Calculated properties

Q: What does DFT (r2SCAN) give for cubic Na2Ba2O6 (I213, #199)?
A: The heat of formation is -1.56 eV/atom.

Task: estimate the DFT (r2SCAN) result for tetragonal Be4Ni3Fe (P4/mmm, #123).
Answer: heat of formation -0.34 eV/atom

Q: What does r2SCAN+rVV10 give for NaF (I41md)?
A: The heat of formation is -2.88 eV/atom.
Experimentally, NaF (villiaumite, Fm-3m) has a formation enthalpy of -137.1 kcal/mol.

Q: What does r2SCAN+D4 give for triclinic AuTeCl7 (P-1, #2)?
A: The heat of formation is -0.64 eV/atom.

Task: estimate the DFT (r2SCAN) result for rhombohedral SnInCo3S2 (R-3m, #166).
Answer: heat of formation -0.33 eV/atom

Q: What does DFT (PBE) give for rhombohedral VTiO2 (R-3m, #166)?
A: The heat of formation is -1.93 eV/atom.

Task: estimate the r2SCAN+U result for tetragonal V4MnZnO8 (I-4, #82).
Answer: heat of formation -2.38 eV/atom

Task: estimate the DFT (r2SCAN) result for CuFeTeSe (I212121).
Answer: heat of formation -0.21 eV/atom

Q: What does r2SCAN+rVV10 give for Ba4OI6 (P63mc)?
A: The heat of formation is -2.31 eV/atom.

Q: What does r2SCAN+rVV10 give for orthorhombic BiGaMgTe (Pmm2, #25)?
A: The heat of formation is -0.48 eV/atom.

Q: What does DFT (PBE) give for rhombohedral Sn7Pt7Ta3Hf3 (R3, #146)?
A: The heat of formation is -0.66 eV/atom.

Task: estimate the DFT (r2SCAN) result for orthorhombic BeBa2P2 (Ibam, #72).
Answer: heat of formation -1.06 eV/atom